Within r2SCAN+rVV10, a neutral selenium-site vacancy (VSe) (site 2 of 3) in palladium niobium selenide PdNb2Se6 (C2/m) (27-atom cell, from the pure elements) is found to have a defect formation energy of 2.30 eV.
Within PET-MAD-S 1.6 (machine-learned potential), a neutral nitrogen-site vacancy (VN) (site 6 of 6) in gallium aluminum nitride Ga2AlN3 (Pm) (24-atom cell, from the pure elements) is found to have a defect formation energy of 2.87 eV.
Neutral interstitial beryllium (Be_i) in rubidium beryllium arsenide RbBe4As3 (P4/mmm) (64-atom cell, from the pure elements) was studied in PBEsol (remark: doubtful), where its defect formation energy equals 2.83 eV.
A neutral Sr vacancy in SrMgAl3 (I-4m2) (45-atom cell, from the pure elements) was studied in SevenNet-0 (machine-learned potential), where its defect formation energy equals 2.32 eV.
A neutral Mo-on-Ge antisite (next to 2 Ge and 8 Nb) in Nb4MoGe3 (C2/c) (32-atom cell, from the pure elements) was studied in PBEsol, where its defect formation energy equals 2.08 eV.
Within PET-OMat-S (machine-learned potential), a neutral silver-site vacancy (VAg) (site 1 of 2) in PdAu12Ag3 intermetallic (P4/mmm) (32-atom cell, from the pure elements) is found to have a defect formation energy of 0.55 eV.
Within r2SCAN, a neutral silicon-site vacancy (VSi) in hafnium copper silicide Hf4CuSi (P4/mcc) (24-atom cell, from the pure elements) is found to have a defect formation energy of 3.54 eV.
Within r2SCAN, a neutral germanium-site vacancy (VGe) in copper germanide Cu7Ge (Fm-3m) (32-atom cell, Ge-rich) is found to have a defect formation energy of 1.22 eV.
Within HSE06, a neutral iron-site vacancy (VFe) (site 2 of 3) in iron nickel boride Fe5NiB6 (Amm2) (36-atom cell, from the pure elements) (remark: doubtful: it includes the strain energy of another functional's geometry) is found to have a defect formation energy of 1.36 eV.
A neutral hafnium-site vacancy (VHf) in HfGe3O8 (P2/m) (48-atom cell, from the pure elements) was studied in r2SCAN (remark: doubtful), where its defect formation energy equals 16.17 eV.
Within r2SCAN, a neutral aluminum-site vacancy (VAl) in CaPtZnAl2 intermetallic (I4mm) (25-atom cell, from the pure elements) is found to have a defect formation energy of 1.90 eV.
Within LDA, neutral interstitial aluminum (Al_i) in magnesium aluminum selenide MgAl2Se4 (I-4) (35-atom cell, from the pure elements) (remark: doubtful: it includes the strain energy of another functional's geometry) is found to have a defect formation energy of 2.78 eV.
A neutral Se vacancy (site 6 of 6) in Mg3CdZn2Se6 (Cm) (36-atom cell, from the pure elements) was studied in r2SCAN+D3(BJ)-ATM, where its defect formation energy equals 4.27 eV.
Within r2SCAN+rVV10, a neutral antimony-site vacancy (VSb) in cesium titanium antimonide Cs2TiSb2 (Ibam) (30-atom cell, from the pure elements) (remark: doubtful: it includes the strain energy of another functional's geometry) is found to have a defect formation energy of 2.78 eV.
Within rev-vdW-DF2, neutral cadmium on the zinc site (CdZn) (site 6 of 7) in CdZn7S6Se2 (P3m1) (48-atom cell, from the pure elements) (remark: doubtful: it includes the strain energy of another functional's geometry) is found to have a defect formation energy of 0.65 eV.
Neutral scandium on the selenium site (ScSe) in yttrium scandium selenide YScSe2 (P-3m1) (36-atom cell, from the pure elements) was studied in r2SCAN, where its defect formation energy equals 7.43 eV.
Neutral interstitial copper (Cu_i) in B27 YCu (32-atom cell, Cu-rich) was studied in PBEsol, where its defect formation energy equals 1.07 eV.
A neutral interstitial hydrogen atom (H_i) in Cs2Hg3Ge2S8 (P-1) (30-atom cell, from the pure elements) was studied in LDA (remark: doubtful: it includes the strain energy of another functional's geometry), where its defect formation energy equals 0.99 eV.
Within PET-OMat-S (machine-learned potential), a neutral iron-site vacancy (VFe) (next to 2 Fe, 6 Ga and 3 Mo) in MoFeGa intermetallic (P-62m) (27-atom cell, from the pure elements) is found to have a defect formation energy of 0.75 eV.
Within LDA, a neutral Ta-on-Mo antisite (site 1 of 5) in Ta3Mo5 (R3m) (32-atom cell, Ta-rich) (remark: doubtful: it includes the strain energy of another functional's geometry) is found to have a defect formation energy of -0.65 eV.
Within N12, a neutral cobalt-site vacancy (VCo) in Ta4IrCo intermetallic (P4/mcc) (24-atom cell, from the pure elements) (remark: doubtful: it includes the strain energy of another functional's geometry) is found to have a defect formation energy of 2.98 eV.
A neutral zirconium-site vacancy (VZr) (next to 4 S and 2 Se) in a sheet of Zr3S2Se4 (27-atom cell, from the pure elements) was studied in MACE-MPA-0 (machine-learned potential), where its defect formation energy equals 6.77 eV.
A neutral Ni interstitial in Ni3Cu3S8 (R-3m) (28-atom cell, from the pure elements) was studied in PBEsol, where its defect formation energy equals -0.11 eV.
A neutral interstitial hydrogen atom (H_i) in Hf3ZrRu4 intermetallic (Pmmm) (32-atom cell, from the pure elements) was studied in r2SCAN, where its defect formation energy equals 0.34 eV.